- monoclinic HfO$_{2}$ (P2$_{1}$/c), Al-vacancy pair ($\mathrm{Al_{Hf}}$–$\mathrm{V_{O}}$), charge +2, spin 1/2, on the O site with 3 Hf at a mean 2.08 Å, about C1 symmetry, nucleus: Hf with 7 O at 2.03 to 2.26 Å, 4.32 Å from the atom with the most spin: HSE06 hybrid DFT (remark: the isotropic part lacks core polarization) isotropic hyperfine coupling constant of ¹⁷⁷Hf 5.33 MHz, ¹⁷⁷Hf dipolar HFC A$_{dip}$ (A∥ = A$_{iso}$ + 2A_dip) 1.36 MHz